Within r²SCAN shifted to the HSE06 gap, EuHo₂S₄ (space group Pnma) is found to have a static refractive index n(0) of 2.45, an ε_∞ of 5.98, an index of refraction at 589 nm of 2.43, a long-wavelength birefringence of 0.175, a Δn(589 nm) of 0.300 and an energy at which direct absorption first reaches 1 per micrometre of 1.65 eV.
Within r²SCAN+rVV10 shifted to the HSE06 gap, Ga₂SnTe₄ (space group Cccm) is found to have a refractive index along the a axis at 589 nm of 4.96, a n (E ∥ b, λ = 589 nm) of 5.00 and a RI at 589 nm (along c) of 3.99.